* polar orthorhombic (Pca21) ZrO2 with Sc on 6.25% of the cation sites and F on 3.12% of the anion sites, stress-free, one quasi-random Zr30Sc2O62F2 cell: HSE06 mean strain-clamped static permittivity, electronic plus ionic 24.0, static dielectric constant along the long a axis at fixed strain 20.5, ε_22(0), electronic plus ionic, at fixed strain 25.5, static relative permittivity ε_r along the polar c-axis at constant strain 25.9
* (110)-oriented TiO2/ZrO2 superlattice in the rutile structure, 1 and 1 cation planes in turn, stress-free, space group Pc, the ideal rutile cell's axes a ≤ b, single domain at 0 K and fixed strain: LDA (remark: the same calculation in r2SCAN+rVV10 missed its lab check; the cell is polar, so this may be a frozen ferroelectric's response; undoped rutile TiO2 comes out much too soft) average static dielectric constant 79.2, static dielectric constant perpendicular to the layers 52.8, total (electronic + ionic) dielectric constant along a 43.1, static relative permittivity along the b axis 43.1, static permittivity ε_c 152
* P42/nmc ZrO2 containing 6.25 cation% Sc, compensating O vacancies on 1.56% and further uncompensated O vacancies on 1.56% of the O sites, stress-free, one quasi-random Zr30Sc2O62 cell: PBEsol (remark: the same calculation in r2SCAN+rVV10 missed its lab check) mean strain-clamped static permittivity, electronic plus ionic 46.5, smallest principal component of the clamped static dielectric tensor 21.6, middle principal static relative permittivity at fixed strain 56.3, largest principal static dielectric constant at fixed strain 61.6
* gadolinium-doped Hf0.5Zr0.5O2, monoclinic P21/c polymorph, 12.5% cation-site substitution, 3.12% of O sites vacant as compensation, clamped to the polar phase's (111) plane at +2% biaxial strain, in its own lowest orientation, one quasi-random Hf14Zr14Gd4O62 cell: r2SCAN+rVV10 (remark: not checked against measurements) mean strain-clamped static permittivity, electronic plus ionic 19.4, static ε_zz at fixed strain, z along the film normal, the long axis at about 55° and the twofold axis at about 55° to z, and z within the obtuse angle 19.8, average ion-clamped dielectric constant ε_∞ 4.73, smallest principal component of the clamped static dielectric tensor 17.1, middle principal static relative permittivity at fixed strain 20.0, largest principal static dielectric constant at fixed strain 21.2
* rutile TiO2 supercell (8 formula units) containing 1 interstitial Li plus 1 Y substituting for Ti, lowest arrangement found, stress-free, space group P1, the ideal rutile cell's axes a ≤ b, single domain at 0 K and fixed strain: LDA (remark: the same calculation in r2SCAN+rVV10 missed its lab check; the cell is polar, so this may be a frozen ferroelectric's response; undoped rutile TiO2 comes out much too soft) average static dielectric constant 57.4, total (electronic + ionic) dielectric constant along a 41.7, static relative permittivity along the b axis 52.7, static permittivity ε_c 77.7
* yttrium-doped HfO2, monoclinic P21/c polymorph, 6.25% cation-site substitution, 1.56% of O sites vacant as compensation, stress-free, one quasi-random Hf30Y2O63 cell: r2SCAN mean strain-clamped static permittivity, electronic plus ionic 17.5, smallest principal component of the clamped static dielectric tensor 14.7, middle principal static relative permittivity at fixed strain 18.2, largest principal static dielectric constant at fixed strain 19.6
* rutile-phase TiO2 containing 1 Sc in place of Ti and 1 F in place of O per 8 formula units, lowest arrangement found, stress-free, space group Imm2, the ideal rutile cell's axes a ≤ b, single domain at 0 K and fixed strain: r2SCAN+rVV10 with PBEsol's Born charges and ε∞ (remark: this method missed its lab check; undoped rutile TiO2 comes out much too soft) average static dielectric constant 100, total (electronic + ionic) dielectric constant along a 105, static relative permittivity along the b axis 105, static permittivity ε_c 89.9
* polar Pca2₁ orthorhombic ZrO2, (111) film at -2% biaxial strain: LDA (remark: not checked against measurements) mean strain-clamped static permittivity, electronic plus ionic 23.5, static relative permittivity ε_r along the film normal at constant strain 24.5, average ion-clamped dielectric constant ε_∞ 5.51, static dielectric constant along the long a axis at fixed strain 20.2, ε_22(0), electronic plus ionic, at fixed strain 25.0, static relative permittivity ε_r along the polar c-axis at constant strain 25.1